DFT results

Formula; Space group; System; Method; Remark; Result
α-cristobalite SiO2(101) with 4.9 single silanols per nm²; -; band of the torsion of OH bonded to Hf (one mode per cell) at the reacting site after the step Hf-O-H* + Ti(OMe)4 → Hf-O-Ti(OMe)3* + MeOH (earlier: HfCl4 binds at O-H and loses Cl as HCl, then H2O replaces the grafted group's Cl with OH, releasing HCl (three times)), 1.6 nm² cell; r²SCAN+rVV10; "not checked against measurements; the product may have lower forms; less sure, as it couples to atoms that were held"; infrared band strength per cell for out-of-plane polarisation 6.1 km/mol
I elimination from adsorbed SiH2I2 to adsorbed SiH2I on Si-terminated IrSi(011) (lattice axes b < a < c) carrying 5.1 F/nm²; -; supercell area of 1.57 nm²; rev-vdW-DF2; "this method missed its lab check on clean surfaces' barriers; any barrier to entering the layer is left out"; transition-state energy referenced to the vapour-phase reactant -0.37 eV
cubic Y2O3; Ia-3, #206; Fe substitutional on Y (Fe_Y), Y site with 6 O ligands, mean bond length 2.28 Å, net spin moment 4 μB when the charge is +1 and 5 μB when it is 0; r²SCAN + one-dimensional multiphonon theory with HSE06 coupling; "other routes probably dominate; such values missed their lab check badly, and real capture can be far faster"; direct nonradiative multiphonon electron capture cross section at T = 300 K, initial charge state +1 2.2e-24 cm²
monoclinic HfO2; P2_1/c, #14; Sr substitutional on Hf adjacent to a F substitutional on O (Sr_Hf–F_O), charge 0, spin 1/2, on the O site with 3 Hf at a mean 2.08 Å, about C1 symmetry, nucleus: Hf with 7 O at 2.03 to 2.27 Å, 3.91 Å from the atom with the most spin; PBEsol on HSE06 geometries; this charge is never the stable one; net unpaired spin inside the atomic Voronoi polyhedron 0.008 electrons